Calculated properties

At the r2SCAN meta-GGA level, FeAuAl2 (P4/mmm) shows a mean Bader basin volume (Fe) of 16.3 Å³, a mean Bader basin volume (Au) of 25.4 Å³ and a mean Bader basin volume (Al) of 7.6 Å³.
According to r2SCAN meta-GGA, AuTi2S4 (Fd-3m) has a reflectance (450 nm) of 40 %, a reflectance (550 nm) of 36 %, a reflectance (633 nm) of 38 % and a reflectance (650 nm) of 38 %.
At the r2SCAN meta-GGA level, Zr2RuZn (P4/mmm) shows a plasma frequency of 3.24 eV, a rms Fermi velocity of 4.64 ×10⁵ m/s and a resistivity times mean free path of 22.8 ×10⁻¹⁶ Ω m².
According to r2SCAN+rVV10, K2Cd3Ge2S8 (C2) has a mean Bader basin volume (K) of 20.2 Å³, a mean Bader basin volume (Cd) of 20.3 Å³, a mean Bader basin volume (Ge) of 12.5 Å³ and a mean Bader basin volume (S) of 30.6 Å³.